* monoclinic ordered Si0.5Ge0.5 (No. 8), -1.5% uniaxial strain along [100]: PBEsol a-axis lattice constant 10.77 Å, cell length b 3.930 Å, c 12.99 Å, density 3.652 g/cm^3, mean NN distance 2.372 Å, minimum distance from Ge to its nearest neighbors 2.353 Å
* GeS2, sheet: PBEsol a-axis lattice constant 3.463 Å, mean NN distance 2.243 Å, thickness d from the bottommost to the topmost atom 2.850 Å
* rhombohedral Li2Mg2CO (No. 160), at 3 GPa: PBEsol a-axis lattice constant 3.630 Å, c 17.18 Å, density 2.299 g/cm^3, mean NN distance 2.127 Å, minimum distance from C to its nearest neighbors 2.033 Å, distance from C to its farthest first-shell neighbor 2.179 Å
* trigonal AuScSe2 (No. 156): PBEsol a-axis lattice constant 4.276 Å, c 6.206 Å, density 6.756 g/cm^3, mean NN distance 2.590 Å, minimum distance from Se to its nearest neighbors 2.554 Å, distance from Se to its farthest first-shell neighbor 2.648 Å
* orthorhombic ScHO2 (No. 36): r2SCAN+D3(BJ) a-axis lattice constant 3.249 Å, cell length b 12.78 Å, c 4.033 Å, density 3.093 g/cm^3, mean NN distance 1.536 Å, minimum distance from Sc to its nearest neighbors 2.075 Å; vs experiment: ScHO2 (orthorhombic, Cmcm): density 3020 kg/m³
* orthorhombic ordered LaAl1.5In0.5 (No. 25): PBEsol a-axis lattice constant 3.823 Å, cell length b 4.691 Å, c 8.145 Å, density 5.382 g/cm^3, mean NN distance 2.876 Å, minimum distance from In to its nearest neighbors 2.742 Å
* orthorhombic Cu2AuAg (No. 25), -1% biaxial strain in the (001) plane: PBEsol a-axis lattice constant 2.723 Å, cell length b 4.288 Å, c 4.875 Å, density 12.60 g/cm^3, mean NN distance 2.667 Å, minimum distance from Ag to its nearest neighbors 2.672 Å
* TiAl (P-3m1): PBEsol a-axis lattice constant 2.922 Å, c 8.882 Å, density 3.784 g/cm^3, mean NN distance 2.774 Å; vs experiment: TiAl (P4/mmm): density 3.8 g/cm³
* Nb5Cu4Si4 (I4/m), +0.5% biaxial strain in the (001) plane: PBE a-axis lattice constant 10.29 Å, c 3.596 Å, density 7.255 g/cm^3, mean NN distance 2.450 Å, minimum distance from Si to its nearest neighbors 2.345 Å, distance from Si to its farthest first-shell neighbor 2.804 Å; vs experiment: unstrained Nb5Cu4Si4 (tetragonal, I4/m): a = 10.191, c = 3.6 Å (X-ray diffraction)
* cubic K2PbClF6 (No. 225), at 2 GPa: r2SCAN a-axis lattice constant 9.246 Å, density 3.655 g/cm^3, mean NN distance 2.360 Å, minimum distance from K to its nearest neighbors 3.278 Å, distance from K to its farthest first-shell neighbor 3.278 Å, (V − V0)/V0 -7.337 %
* rhombohedral Sc2O3 (No. 160), -0.5% uniaxial strain along [1-100]: PBEsol a-axis lattice constant 3.376 Å, c 18.25 Å, density 3.799 g/cm^3, mean NN distance 2.039 Å, minimum distance from Sc to its nearest neighbors 1.963 Å, distance from Sc to its farthest first-shell neighbor 2.243 Å; vs experiment: unstrained Sc2O3 (body-centred cubic, Ia-3): density 3.864 g/cm³
* tetragonal Gd2PdGa10 (No. 139): PBE+U a-axis lattice constant 4.399 Å, c 26.38 Å
* orthorhombic Sn2NF (No. 31), -3% uniaxial strain along [100]: rev-vdW-DF2 a-axis lattice constant 3.375 Å, cell length b 9.306 Å, c 4.724 Å, density 6.054 g/cm^3, mean NN distance 2.241 Å, minimum distance from F to its nearest neighbors 2.313 Å
* VMnZn6 (P4/mmm), -0.8% biaxial strain in the (001) plane: PBEsol (remark: doubtful) a-axis lattice constant 3.742 Å, c 7.438 Å, density 7.942 g/cm^3, mean NN distance 2.626 Å, minimum distance from Mn to its nearest neighbors 2.620 Å, distance from Mn to its farthest first-shell neighbor 2.646 Å
* trigonal ordered ZnS0.875Se0.125 (No. 156): LDA a-axis lattice constant 3.760 Å, c 24.61 Å, density 4.553 g/cm^3, mean NN distance 2.295 Å
* Sr2ZrTiO6 (Fm-3m): PBEsol a-axis lattice constant 8.018 Å, density 5.288 g/cm^3, mean NN distance 2.136 Å, minimum distance from Zr to its nearest neighbors 2.063 Å, distance from Zr to its farthest first-shell neighbor 2.063 Å
* rhombohedral GeBiSbTe4 (No. 160), +2% biaxial strain in the (0001) plane: PBEsol a-axis lattice constant 4.355 Å, c 38.69 Å, density 7.163 g/cm^3, mean NN distance 3.010 Å, minimum distance from Te to its nearest neighbors 2.906 Å, distance from Te to its farthest first-shell neighbor 3.366 Å
* monoclinic Pb2SiN2Cl2 (No. 12), at 2 GPa: rVV10 a-axis lattice constant 11.14 Å, cell length b 3.829 Å, c 7.042 Å, density 6.110 g/cm^3, mean NN distance 2.215 Å, minimum distance from N to its nearest neighbors 1.642 Å
* orthorhombic LaCr2Tl2Al8 (No. 63): PBE a-axis lattice constant 9.597 Å, cell length b 10.73 Å, c 9.471 Å
* WTeMo2O12 (I4mm), +3% biaxial strain in the (001) plane: PBE a-axis lattice constant 7.835 Å, c 7.717 Å, density 4.875 g/cm^3, mean NN distance 1.893 Å, minimum distance from Te to its nearest neighbors 1.936 Å, distance from Te to its farthest first-shell neighbor 1.976 Å
* rhombohedral Nb3Mo3PtAl (No. 146): PBE a-axis lattice constant 7.205 Å, c 8.779 Å, density 9.955 g/cm^3, mean NN distance 2.597 Å, minimum distance from Mo to its nearest neighbors 2.522 Å, distance from Mo to its farthest first-shell neighbor 3.145 Å
* CuAl7 (C2/m): PBEsol a-axis lattice constant 9.698 Å, cell length b 5.623 Å, c 4.801 Å, density 3.392 g/cm^3, mean NN distance 2.751 Å, β (conventional cell) 109.3 deg
* rhombohedral ordered In1.5Ga0.5O3 (No. 146), +2% biaxial strain in the (0001) plane: PBE a-axis lattice constant 5.564 Å, c 14.19 Å, density 6.679 g/cm^3, mean NN distance 2.098 Å, minimum distance from In to its nearest neighbors 2.154 Å, distance from In to its farthest first-shell neighbor 2.330 Å
* monoclinic ordered CsNiCl1.5I1.5 (No. 8), -0.5% uniaxial strain along [001]: PBE a-axis lattice constant 13.68 Å, cell length b 8.032 Å, c 6.381 Å, density 4.135 g/cm^3, mean NN distance 2.775 Å, minimum distance from I to its nearest neighbors 2.751 Å